hexagonal WN (space group P-6m2) (+2% biaxial strain in the (0001) plane) was studied in WC, where its D(E) averaged from about 0.2 eV below to about 0.2 eV above EF equals 0.485 states/eV per atom, its average Fermi velocity equals 7.239 10⁵ m/s, its energy relative to the unstrained structure equals 16.25 meV atom⁻¹ and its ⟨σ∥⟩ (tension positive) equals 12.18 GPa.
Within PBEsol, vacancy-ordered double perovskite Cs₂TiCl₆ (at 1.5 GPa) (remark: doubtful) is found to have a reciprocal of the direction-averaged inverse hole effective mass of 1.600 m₀.